Computed values

Cl₆Cs₂Th (space group Fm3̄m) was studied in r2SCAN+rVV10, where its theoretical volume deformation potential a_V of the bandgap equals 0.02 eV, its pressure derivative of the band gap equals -1.7 meV per GPa and its theoretical change in the minimum direct gap per unit volumetric strain equals 0.02 eV.
Within DFT (r2SCAN), O₆TeW (space group R3̄) is found to have a theoretical volume deformation potential a_V of the bandgap of -3.77 eV and a pressure derivative of the band gap of 53.3 meV per GPa.
Within DFT (r2SCAN), delafossite CuAlO2 (space group R-3m) is found to have a theoretical volume deformation potential a_V of the bandgap of -3.40 eV, a pressure derivative of the band gap of 18.8 meV per GPa and a theoretical change in the minimum direct gap per unit volumetric strain of 1.28 eV.
Within r2SCAN+rVV10, Br₂Se₆ (space group C2) is found to have a theoretical volume deformation potential a_V of the bandgap of 0.22 eV, a pressure derivative of the band gap of -18.1 meV per GPa and a theoretical change in the minimum direct gap per unit volumetric strain of 1.36 eV.
scheelite-type AgTcO4 (space group I41/a) was studied in r2SCAN+rVV10, where its theoretical volume deformation potential a_V of the bandgap equals 4.45 eV, its pressure derivative of the band gap equals -76.1 meV per GPa and its theoretical change in the minimum direct gap per unit volumetric strain equals 3.78 eV.